formula & symmetry & case & method & remark & result \\
\hline
dissociation of adsorbed HCOOH into adsorbed COOH and H on CH$_2$CHCH$_2$-precovered Rh(211) (2.8 CH$_2$CHCH$_2$ per nm²) & - & 1.07 nm² surface supercell & rev-vdW-DF2 & this method missed its lab check on clean surfaces' barriers; the layer rearranges into a higher form than its reference, and a lower one may exist; any barrier to entering the layer is left out & energy of the transition state relative to the gas-phase reactant -0.30 eV \\
4H-SiC & - & Ir interstitial, 4H polytype, charge 0, spin 1/2, about C1 symmetry, nucleus: Si with 4 C at 1.77 to 1.89 Å, 1.77 Å from the atom with the most spin & r2SCAN on HSE06 geometries & the isotropic part lacks core polarization & isotropic ²⁹Si hyperfine coupling a -22.8 MHz; axial ²⁹Si hyperfine coupling b (A∥ = a + 2b) -2.86 MHz \\
surface obtained by adding 10.2 Cl atoms per nm² to pristine Si(100) with tilted dimers in p(2×2) order & - & one impact of a neutral 35 eV Ar atom, normal incidence, b = 1.55 Å and 1.81 Å to Cl atoms at 0.7 Å and 1.9 Å below the top respectively, T$_s$ = 0 K, taken at maximum projectile force & r2SCAN molecular dynamics & one trajectory, not a mean & force on the projectile 19.2 eV/Å; distance from the projectile to the nearest Cl atom 1.84 Å; depth of the projectile (below the host's highest atom, negative above it) 1.38 Å; kinetic energy of the projectile 17.75 eV \\
SiO$_2$(101) (α-cristobalite, 4.9 single silanols/nm²) & - & band of the bend of OH bonded to Si (mixed with the Si-O stretch of OH bonded to Si; one mode per cell) at the reacting site after the step O-H* + Hf(MeCp)2Me(OMe) → O-Hf(MeCp)2Me* + MeOH, 1.6 nm² supercell & r2SCAN+rVV10 & the product may have lower forms & share of the named motion in the band 51 % \\
cubic diamond (C) & - & substitutional Sn dopant adjacent to a native C interstitial, charge -1, Cs symmetry, local vibrational mode: the 5th highest of 5 found about its light atoms, mostly of atoms other than the defect's C & r²SCAN & the defect has a further local mode, which wasn't calculated & isotope shift of the harmonic wavenumber (¹³C in place of ¹²C at the defect's C) -2.2 cm-1 \\
monoclinic HfO$_2$ & P2$_1$/c, monoclinic & Ti substituting for Hf adjacent to the Li interstitial, spin state with total moment 0 μB for defect charge +1 and 1 μB for defect charge 0 & r²SCAN & the host also self-traps holes; such barriers missed their lab check, and real ones can be far lower & classical capture barrier from the configuration-coordinate curves (hole capture at charge 0) 1.38 eV; Marcus capture barrier (hole capture at charge 0) 1.13 eV \\
monoclinic HfO$_2$, space group P21/c, doped with thulium (6.25% of cation sites) and containing 1.56% compensating oxygen vacancies & - & stress-free, Hf$_{30}$Tm$_2$O$_{63}$ SQS supercell, one configuration & r²SCAN & not checked against measurements & shortest edge of the pseudocubic cell 5.132 Å; middle edge of the pseudocubic cell 5.197 Å; longest edge of the pseudocubic cell 5.305 Å \\
baddeleyite (ZrO$_2$) & - & C substituting for O adjacent to C substituting for O, charge +1, spin 1/2, on the O site with 3 Zr at a mean 2.09 Å and the O site with 3 Zr at a mean 2.09 Å, about C1 symmetry, nucleus: Zr with 5 O at 2.09 to 2.20 Å and 2 C at 2.24 to 2.33 Å, 2.33 Å from the atom with the most spin & PBEsol on HSE06 geometries & hardly checked against measurements for such a metal; much of the isotropic part may be the PAW potential's error; the isotropic part is numerically unsure by about 3 MHz; the orbital term is left out, and may be large; the isotropic part lacks core polarization & isotropic ⁹¹Zr hyperfine coupling a 25.5 MHz \\
interstitial Ni in organosilicate glass (SiCOH) where methyl groups number one-third of the Si atoms & - & net charge +1, mean of the cells & HSE06 on r2SCAN geometries & not checked against measurements; the glass is a bond-switching model; a saddle is unconfirmed; a lower path may be missing & barrier to migrate 10 Å from its lowest site 0.76 eV \\
wurtzite BeO & P63mc & B on Be's site next to interstitial H, charge 0, atom: B with 1 H at 1.14 Å and 3 O at 1.51 to 1.52 Å, part of the defect & r²SCAN & - & Bader charge of B (ground state) 2.25 e \\
zinc-blende GaAs & F-43m & Zn on Ga's site next to a vacancy of As, charge -1, spin 1/2, about Cs symmetry, nucleus: Ga with 3 As at 2.51 to 2.64 Å and 1 Ga at 2.88 Å, 3.55 Å from the atom with the most spin, mean of 2 alike & DD-PBE0 on HSE06 geometries & this charge is never the stable one & net spin on the atom (in its Voronoi cell) 0.045 electrons \\
isolated slab of 4 cation layers cleaved from bulk brookite TiO$_2$ parallel to (210) & - & orientation given for a 9.2 × 5.4 × 5.1 Å bulk cell, each surface carrying 4 adsorbed H$_2$O per 73 Å² & PBEsol on r2SCAN+rVV10 geometries & not checked against measurements; these methods wrongly put other TiO2 phases below rutile & energy relative to the bulk rutile (P42/mnm) phase and free H2O at 0 K -96.0 meV per cation; energy of the crystal that it was cut from relative to the bulk rutile (P42/mnm) phase -41.9 meV per cation \\
NbSi$_2$ & P6$_2$22, hexagonal & W substituting for Nb, Δμ$_i$ ≤ 0 and vacancy E$_f$ ≥ 0 as the only bounds on the rich limits, no limits from other compounds & r²SCAN & not checked against measurements & solution energy (Nb-rich, W from bulk W) 0.89 eV; solution energy (Si-rich, W from bulk W) -0.72 eV \\
an O vacancy in amorphous Ga-Zn oxide (Ga:Zn = 5:1) & - & 174-atom sample no. 5 & DD-PBE0 & a learned potential made the glass; not checked against measurements; corrected for the glass's own relaxation & long-range migration barrier from the deepest site (charge +2) 1.44 eV \\
SiHOCH$_3$* scission to SiOCH$_3$* + H* on Si-terminated ZrSi$_2$ (021) (axis convention c < a < b) & - & - & optB88-vdW//rev-vdW-DF2 & not checked against measurements & reaction energy (each species adsorbed separately) -0.53 eV \\
AlN(10-10), with one NH2 on each top Al and one H on each top N & - & band of the twist of NH2 bonded to Al and Hf (mixed with the bend of NH bonded to three Al; one mode per cell) at the reacting site after the step N-H* + N-Hf(NH2)3* → (N)2Hf(NH2)2* + NH3 (earlier: HfCl4 binds at N-H and loses Cl as HCl, then NH3 replaces the grafted group's Cl with NH2, releasing HCl (three times)), 0.9 nm² cell & r2SCAN+rVV10 & the product may have lower forms & share of the named motion in the band 79 % \\